Computed values

Br1 I1 Se1 in No. 33 was studied in r2SCAN+D4 (remark: the crystal is unstable), where its energy to give off solid I equals -0.16 eV per I atom.